We ran r2SCAN+rVV10 with independent particles and HSE06's gap, where absorption reaches 1 per μm on monoclinic Cs$_2$TlAs$_3$P$_4$ (Cc, no. 9) (gap: HSE06, wavelength: 589, thickness: 500) and found that its photon energy at which absorption reaches 1 per μm is 2.12 eV.
We ran r2SCAN with independent particles and HSE06's gap, where absorption reaches 1 per μm on AgCuF5 (C2/c) (gap: HSE06, wavelength: 193, thickness: 500) (remark: by direct transitions alone, 0.10 eV above the indirect gap) and found that its photon energy at which absorption reaches 1 per μm is 2.21 eV.
When monoclinic CaZr$_2$O$_5$ (P2$_1$/c, no. 14) is calculated with r2SCAN with independent particles and HSE06's gap, where absorption reaches 1 per μm (remark: 0.41 eV above the gap), the photon energy at which absorption reaches 1 per μm is 5.37 eV.
We ran r2SCAN+U with independent particles and r2SCAN+U's gap, where absorption reaches 1 per μm on Ba2CuO3 (Cmcm) (remark: by direct transitions alone, 0.09 eV above the indirect gap) and found that its photon energy at which absorption reaches 1 per μm is 0.91 eV.
When orthorhombic Zn$_9$Ga$_4$Te$_{11}$ (Pmm2, no. 25) is calculated with r2SCAN+rVV10 with independent particles and HSE06's gap, where absorption reaches 1 per μm (remark: 0.35 eV above the gap), the photon energy at which absorption reaches 1 per μm is 1.26 eV.
We ran r2SCAN with independent particles and HSE06's gap, where absorption reaches 1 per μm on triclinic Mn$_3$NbO$_8$ (P1, no. 1) (gap: HSE06, wavelength: 163, thickness: 500) (remark: by direct transitions alone, 0.45 eV above the indirect gap) and found that its photon energy at which absorption reaches 1 per μm is 2.61 eV.
We ran r2SCAN+U with independent particles and r2SCAN+U's gap, where absorption reaches 1 per μm on Fe6O7 (P21/c) (gap: own, wavelength: 589, thickness: 30) (remark: 0.36 eV above the gap) and found that its photon energy at which absorption reaches 1 per μm is 1.40 eV.
We ran r2SCAN with independent particles and HSE06's gap, where absorption reaches 1 per μm on orthorhombic Ge$_2$Se$_3$ (Cmcm, no. 63) (remark: by direct transitions alone, 0.40 eV above the indirect gap) and found that its photon energy at which absorption reaches 1 per μm is 1.93 eV.